Computed values

the reaction RuO(cod)* → Ru(cod)* + O* on Ru(0001), cod: 1,5-cyclooctadiene by r2SCAN+rVV10//rev-vdW-DF2 (remark: this method puts whole depositions too far uphill) => reaction energy for separately adsorbed reactants and products -0.22 eV